DFT results

Fe4RuCoAl6 (Cmmm) was studied in r2SCAN meta-GGA, where its computed energy band gap equals 0.00 eV.
Within HSE06 hybrid DFT, K2AgCoH6 (P-3m1) is found to have an effective mass of electrons of 0.70 m_0.
An As atom occupying an O lattice site (4-fold site) in Ba2LaTaO6 (C2/m) (1 in 24) was studied in r2SCAN0 (remark: doubtful), where its computed widest gap in the density of states around EF equals 2.862 eV.
BaSrPbF6 (Imm2) was studied in PET-MAD-S 1.6 (machine-learned potential), where its atomic volume equals 17.8 Å³ per atom.
A Ta atom occupying a Nb lattice site in Hf2ZrNbN4 (Pmm2) (1 in 4) was studied in BLYP, where its DOS near EF (about ±0.4 eV) equals 0.331 states/eV per atom.
Co substituting for Ir (next to 6 Al, 4 Ir, 2 Ru and 2 Ti) in Ti2Ru3Ir3Al4 (Imm2) (1 in 6) was studied in DFT (PBEsol), where its DOS near EF (about ±0.4 eV) equals 0.323 states/eV per atom.
CdHg3Te4 (R3m) was studied in OFR2, where its computed gap between the highest occupied and lowest unoccupied levels equals 0.000 eV.
Within r2SCAN meta-GGA, an Al atom occupying a Sn lattice site in a sheet of WSnS4 (1 in 6) (remark: doubtful: the cells may differ in a second way, such as a distortion that only some of them made, so their differences needn't come from the stated change) is found to have a work function of 5.93 eV.
Within r2SCAN+SOC, ScPdSi (Pnma) is found to have an atomic volume of 16.5 Å³ per atom.
The (001) surface of Y3Fe4Ga4 (I-43m) (3.6 Å film) was studied in DFT (PBEsol), where its net magnetic moment μ equals 0.70 μ_B/atom.
A Ge atom occupying an Al lattice site (next to 6 Al and 8 Ru) in Ru3AuAl4 (Pmmm) (1 in 16) was studied in rVV10, where its DOS near EF (about ±0.4 eV) equals 0.218 states/eV per atom.
Within SevenNet-l3i5 (machine-learned potential), Fe4PdNi5 (Pmmm) is found to have a G_VRH of 65.04 GPa, a Hill Young's modulus EH of 177.4 GPa, a Poisson's ratio (Voigt–Reuss–Hill average) of 0.363, a vL (polycrystal) of 5.847 km/s, an isotropic aggregate VS of 2.708 km/s and a Debye characteristic temperature from elastic data of 400.4 K.
Mo3Ir (Pm-3n) was studied in TM, where its DOS near EF (about ±0.4 eV) equals 1.096 states/eV per atom.
Fe2CoNi3 (Cmmm) was studied in r2SCAN meta-GGA, where its atomic volume equals 11.0 Å³ per atom.
A neutral Ti monovacancy (next to 4 Co, 4 Ru, 1 Ta and 5 Ti) in Ti3Ta2Ru4Co (P4mm) (40-atom cell) was studied in r2SCAN meta-GGA, where its DOS near EF (about ±0.4 eV) equals 0.707 states/eV per atom.
Within r2SCAN meta-GGA, an In atom occupying a Ta lattice site (site 1 of 2) in 4Hb-TaSe2 (1 in 16) (remark: doubtful: it includes the strain energy of another functional's geometry) is found to have a substitution energy of 1.95 eV.